{"compound": "amorphous InGaZnO4 (cooled at 270 K/ps)", "system": "In atom (bonded to 5 O and 1 H; to 6 O without the defect; 2.05 Å from the defect) at an O vacancy holding two H (charge +2; as one H on metal and a hydroxyl; the missing O was bonded to 1 In, 1 Ga and 2 Zn; nearest metals Ga at 1.8 Å, In at 2.1 Å, Zn at 2.4 Å, Zn at 2.5 Å and In at 3.5 Å)", "method": "r²SCAN", "remark": "such values missed their lab check, which had only other elements; a learned potential made the glass", "quadrupole coupling C_Q of ¹¹⁵In [MHz]": -81, "field-gradient asymmetry η": 0.86}